SnGe₃O₈ (Cmmm), -2.4% uniaxial strain along [010] | revPBE+D3(BJ) | electron band mass 0.20 m_0
Cs₂ClBr (P4/mmm), -3% biaxial strain in the (001) plane | PBEsol+D3(BJ) | calculated direct gap Eg,dir 4.583 eV
PbZnTe₂ (I4/mcm), at 4 GPa | LDA | volume 24.9 Å³/atom
LiLaMnO4 (P4/nmm) | PBE+U | unit cell dimension a 3.786 Å | c-axis lattice parameter 11.73 Å
TaNb₃ (Fm3̄m) | WC | density of states within about 0.2 eV of the Fermi energy 1.469 states/eV per atom | Fermi-surface average of vF 5.332 10⁵ m/s
PtSi₄ (P4/nbm) | PBE (remark: doubtful: the k-mesh, or the interpolation on it, may be too coarse) | density of states within about 0.2 eV of the Fermi energy 0.291 states/eV per atom
BiSbTe₃, ultrathin sheet, -1.5% biaxial strain in its plane | r2SCAN+D4 (remark: doubtful) | conduction band minimum below the vacuum level 3.99 eV
MoReS₄, ultrathin sheet, -1.6% biaxial strain in its plane | PBE | ΔE vs. the undeformed cell 5.269 meV/atom | average in-plane stress (tensile positive) -1.865 N/m
Pb₅ZnS₄Se₂ (Amm2) | rev-vdW-DF2 | formation energy -0.49 eV/atom
CaMg₂Sb₂ (P3̄m1), +2.4% biaxial strain in the (10-10) plane | PBEsol | min. optical phonon freq. at Γ (imag. as negative) 74.44 cm^-1 | mean electronic dielectric constant ε∞ 10.69 | static refractive index n(0) averaged over directions 3.270
Ge₂SiN₄ (P2₁/m) | PBE0@PBE | calculated energy gap 5.20 eV
NbSn₃Se₈ (P6̄m2), +2.4% uniaxial strain along [11-20], other dimensions held | rev-vdW-DF2 | density of states within about 0.4 eV of the Fermi energy 0.466 states/eV per atom
Pb2ZrRuO6 (Fm-3m), on the lattice of Ba2ZrRuO6 | PBEsol | net spin moment 0.20 μ_B/atom
In3I2Br (P-6m2) | PBE | K0 15 GPa
Sr4HfCr3O12 (Cmmm) | PBE+U | maximum site-projected spin moment 2.040 μB
Na₃SbO₄ (P4̄3n) | r2SCAN | electron band mass 0.43 m_0